Calculated properties

Formula & System & Functional & Remark & Energy of the final state with respect to the neutral dangling bond plus free H2O [eV] \\
\hline
•Ga≡N3 defect near the interface of SiO2 on polar-face Al0.25Ga0.75N & 0.6 Å into the Al0.25Ga0.75N from interface 1, the metal face, (0001), of Al0.25Ga0.75N against SiO2, total charge 0, reaction: among the atoms of Ga• + H2O, a step that breaks Ga-O and O-H and forms Al-O, Ga-H, Ga-O and Ga-O & HISS & one path at one site in one model; an end point may not be fully relaxed; may include a change elsewhere in the stack; the end is hardly a minimum; the products have a lower arrangement; not checked against measurements & 0.41 \\